Simulation summary

Experiment gives SnO (P4/nmm) a formation enthalpy of -67.7 kcal/mol (291 K). Calculations on alpha-SnO with rev-vdW-DF2 yield a formation energy of -1.45 eV/atom. With EAM (force field), we obtain for monoclinic MoW2Zr (space group P2/m, monoclinic) ([001], [010] shear strain component = +3%) an energy relative to the unstrained cell of 5.258 meV/atom and a shear stress of 3.307 GPa. Calculations on a sheet of SnO2 (uniaxially strained in-plane by +1%, normal to a shortest lattice vector) with rSCAN yield an ionization potential of 8.80 eV. With revTPSS, we obtain for monoclinic Ti2Ta3C5 (space group C2/m, monoclinic) a volume of 10.7 Å³/atom.